Cu(111): BH₂OC(CH₃)(CHC(CH₃)(O))* -> BHOC(CH₃)(CHC(CH₃)(O))* + H*
functional: rev-vdW-DF2
B-H distance in the transition state (breaking bond): 1.86 Å
magnitude of the transition state's imaginary frequency (rigid slab): 661 cm-1
net Bader charge on the adsorbate in the transition state: -0.43 e
zero-point correction to the forward barrier: -0.11 eV

the reaction BHF* → BF* + H* on Mo(321)
functional: rev-vdW-DF2
B-H distance in the transition state (breaking bond): 1.44 Å
magnitude of the transition state's imaginary frequency (rigid slab): 70 cm-1
net Bader charge on the adsorbate in the transition state: -0.76 e
zero-point correction to the forward barrier: -0.05 eV

loss of one H atom from adsorbed BH₃ to the Ru(101̄5) surface, leaving BH₂* and H*
functional: rev-vdW-DF2
B-H distance in the transition state (breaking bond): 1.84 Å
magnitude of the transition state's imaginary frequency (rigid slab): 399 cm-1
net Bader charge on the adsorbate in the transition state: -0.38 e
zero-point correction to the forward barrier: -0.05 eV